Computed values

With harmonic transition-state theory on optB88-vdW//rev-vdW-DF2, we obtain for the surface reaction SiH2I2_ads → SiHI2_ads + H_ads on single-crystal Mo(111) (remark: the same calculation in rev-vdW-DF2 missed its lab check on barriers; the path may rise further; it probably has a faster way to split; only an estimate, as no saddle converged) a log10 of the forward rate constant in s⁻¹ (200 °C) of 6.7, a log10 of the forward rate constant in s⁻¹ (300 °C) of 7.8, a log10 of the forward rate constant in s⁻¹ (400 °C) of 8.5, a log10 of the backward rate constant in s⁻¹ (300 °C, per site at unit coverages) of -10.8 and a log10 of the reaction probability per collision from the gas (300 °C) of 0.0.
Calculations on Cd substituting for Si (Cd_Si) in low quartz (SiO2) (spin state with total moment 1 μB for defect charge +1 and 0 μB for defect charge 0) with r2SCAN + one-dimensional multiphonon theory with HSE06 coupling (remark: it has rearranged away from the named sites; the same atoms are lower as another defect; from an extrapolated curve; other routes probably dominate; such values missed their lab check badly, and real capture can be far faster) yield a direct multiphonon capture cross-section at 300 K (hole capture at charge 0) of 7.8e-16 cm².
With TASK on r2SCAN geometries, we obtain for 4H-SiC (P63mc) with As on 0.781% of the Si sites (3.8×10²⁰ cm⁻³) (periodic array of neutral dopants, site beside 4 C (quasi-cubic), at the undoped r2SCAN lattice, site symmetry 3m, no spin-orbit coupling) (remark: the same calculation in HSE06 missed its lab check; another form is close in energy, and other methods may prefer it) an optical effective mass of the electrons of 0.403 m_e and a unscreened plasma energy of 1.14 eV.
Calculations on N on O's site next to a vacancy of O in HfO2 [Pca21] (charge 0, spin 1/2, on the O site with 3 Hf at a mean 2.10 Å and the O site with 4 Hf at a mean 2.18 Å, about C1 symmetry, nucleus: Hf with 6 O at 2.06 to 2.26 Å and 1 N at 2.14 Å, 6.39 Å from the atom with the most spin) with r2SCAN on HSE06 geometries (remark: hardly checked against measurements for such a metal; the electron may be partly the host's own; the orbital term is left out, and may be large; the isotropic part lacks core polarization) yield an isotropic ¹⁷⁷Hf hyperfine coupling a of 27.3 MHz and an axial ¹⁷⁷Hf hyperfine coupling b (A∥ = a + 2b) of 0.90 MHz.